First-principles data

PET-OMat-S (machine-learned potential) gives Al6PSb5 in Pmm2 a Voigt–Reuss–Hill shear modulus of 30.06 GPa, an aggregate Young's modulus Y (VRH) of 75.63 GPa, a ν_VRH of 0.258, an estimated Vickers hardness (empirical correlation) of 4.539 GPa, an aggregate compressional wave velocity VP of 4.860 km s⁻¹ and a polycrystalline transverse sound velocity of 2.775 km s⁻¹.
PET-OMAD-S (machine-learned potential) predicts that monoclinic Ge4Sn2S4TeSe in Cm has a Voigt–Reuss–Hill shear modulus of 22.79 GPa, an aggregate Young's modulus Y (VRH) of 57.86 GPa, a maximum zone-centre phonon frequency ω_max of the modelled cell of 245.7 cm-1, an E_mix (ref. Ge2SnS2Se and Ge2SnS2Te, both P3m1) of 1.917 meV/atom, a ν_VRH of 0.270 and an aggregate compressional wave velocity VP of 3.686 km s⁻¹.
PBEsol gives half-Heusler PtScSb a Voigt–Reuss–Hill shear modulus of 59.13 GPa, an aggregate Young's modulus Y (VRH) of 153.4 GPa, a C11 of 190.4 GPa, a C12 of 93.50 GPa, a C44 of 67.52 GPa and a ν_VRH of 0.297.
PET-OMAD-S (machine-learned potential) gives tetragonal GaCu2LaGe in I4mm a Voigt–Reuss–Hill shear modulus of 33.48 GPa, an aggregate Young's modulus Y (VRH) of 89.37 GPa, a C11 of 148.4 GPa, a C12 of 57.55 GPa, a C13 of 65.13 GPa and a C33 of 138.6 GPa.